Simulation summary

Compound; System; Functional; Remark; Result
SiO₂(101) (α-cristobalite, single SiOH: 4.9 nm⁻²); "surface O atom (bonded to Si, and to Si of the adsorbate; 0.3 Å below the adsorbate-free surface's top heavy atom) beside the adsorbed product of the step O-SiMe3* + O3 → O-SiMe2(CH2-OOOH)* (earlier: SiMe3(NMe2) binds at O-H and loses NMe2 as HNMe2), surface coverage 0.61 nm⁻²"; r2SCAN ΔSCF on r2SCAN+rVV10 geometries; "its lab check passed, but had no case like this; the product may have lower forms"; "E_B(O 1s) (adsorbate-free surface E_vac = 0, calibrated to one experimental line) 537.61 eV; O 1s core-level shift with respect to the substrate line -0.36 eV; O 1s initial-state shift vs. the substrate line -0.21 eV; screening component of the substrate-referenced oxygen 1s binding-energy shift -0.15 eV"
hydroxylated α-Al₂O₃(0001) surface with 15.3 bridging OH groups per nm²; "surface O atom (bonded to H and 2 Al, and to Hf of the adsorbate; donating 2 H bonds to O; level with the adsorbate-free surface's top heavy atom) beside the adsorbed product of the step O-Hf(NEtMe)3* + H2O → O-Hf(NEtMe)2(OH)* + HNEtMe (earlier: Hf(NEtMe)4 binds at O-H and loses NEtMe as HNEtMe), surface coverage 0.73 nm⁻²"; PBEsol ΔSCF on r2SCAN+rVV10 geometries; "its lab check passed, but had no case like this; the product may have lower forms"; "E_B(O 1s) (adsorbate-free surface E_vac = 0, calibrated to one experimental line) 535.64 eV; O 1s core-level shift with respect to the substrate line 1.30 eV"
hydroxylated wurtzite ZnO(0001) (5.6 bridging OH/nm²); "surface O atom (bonded to 2 H and Zn; donating an H bond to F, donating an H bond to O; 0.6 Å above the adsorbate-free surface's top heavy atom) beside reacted HF (split into F (on Zn) and H (on O)), surface coverage 0.92 nm⁻²"; HSE06 ΔSCF on r2SCAN+rVV10 geometries; "its lab check passed, but had no case like this; the slab has an unscreened polarization field; the slab's own field lowers the top's lines by roughly 0.2 eV against the substrate's; other products may be lower"; "E_B(O 1s) (adsorbate-free surface E_vac = 0, calibrated to one experimental line) 535.83 eV; O 1s core-level shift with respect to the substrate line 2.71 eV"
pristine (1̄11) facet of m-ZrO₂; "surface O atom (bonded to 2 Zr, and to Si of the adsorbate; 0.2 Å above the adsorbate-free surface's top heavy atom) beside reacted SiCl4 (split into Cl3Si (on O and Zr) and Cl (on Zr)), surface coverage 0.75 nm⁻²"; r2SCAN ΔSCF on r2SCAN+rVV10 geometries; "its lab check passed, but had no case like this; other products may be lower"; "E_B(O 1s) (adsorbate-free surface E_vac = 0, calibrated to one experimental line) 536.71 eV; O 1s core-level shift with respect to the substrate line 1.56 eV; O 1s initial-state shift vs. the substrate line 0.74 eV; screening component of the substrate-referenced oxygen 1s binding-energy shift 0.82 eV"